Within DFT (r2SCAN), Ca₂Ir₃AuGe₄ (P-4m2, No. 115) is found to have a permittivity at 633 nm (ε1) of -10 and a permittivity at 633 nm (ε2) of 9.8.